DFT results

crystal  symmetry  system  method  remark  result
orthorhombic Nb3MoCN2 (1 0 0) surface  Immm  10.9 Å thick film  DFT-HSE06  -  mean density of states in a window of roughly ±0.2 eV centred on EF 0.313 states/eV per atom
orthorhombic SrCuS2 (0 0 1) surface  Cmcm  6.8 Å thick film  DFT-r2SCAN  -  mean density of states in a window of roughly ±0.2 eV centred on EF 0.861 states/eV per atom
tetragonal Ti2WB2  P4/mbm  -  DFT-r2SCAN  -  mean density of states in a window of roughly ±0.2 eV centred on EF 0.431 states/eV per atom
hexagonal Nb4NiInC2 (11-20) surface  P-6m2  7.8 Å thick film  DFT-PBEsol  -  mean density of states in a window of roughly ±0.2 eV centred on EF 0.575 states/eV per atom
tetragonal Ti2TaZn (1 1 0) surface  P4/mmm  9.1 Å thick film  DFT-PBEsol  doubtful: the cells may differ in a second way, such as a distortion that only some of them made, so their differences needn't come from the stated change  mean density of states in a window of roughly ±0.2 eV centred on EF 1.377 states/eV per atom
Ta2WB2  P4/mbm  (100) surface, 18.2 Å film  AM05  -  mean density of states in a window of roughly ±0.2 eV centred on EF 0.383 states/eV per atom
Ru2PtNi  R3m  (11-20) surface, 5.3 Å film  DFT-r2SCAN  -  mean density of states in a window of roughly ±0.2 eV centred on EF 1.347 states/eV per atom
OsOF3  Cmcm  sheet, 2 layers  r²SCAN+D3(BJ)-ATM  doubtful  mean density of states in a window of roughly ±0.2 eV centred on EF 0.143 states/eV per atom
tetragonal AgCu2  I4/mmm  -  vdW-DF-C09  -  mean density of states in a window of roughly ±0.2 eV centred on EF 0.274 states/eV per atom; ⟨vF⟩ 10.79 10⁵ m/s
tetragonal Sc2TiAs3 (1 1 0) surface  I4/mmm  8.0 Å thick film  DFT-PBEsol  -  mean density of states in a window of roughly ±0.2 eV centred on EF 0.376 states/eV per atom
hexagonal W2N3  -  atomically thin sheet, 3-layer  r²SCAN+rVV10  -  mean density of states in a window of roughly ±0.2 eV centred on EF 0.358 states/eV per atom
monoclinic Mo2AsS2 (0 1 0) surface  P2_1/m  9.5 Å thick film  DFT-r2SCAN  -  mean density of states in a window of roughly ±0.2 eV centred on EF 0.357 states/eV per atom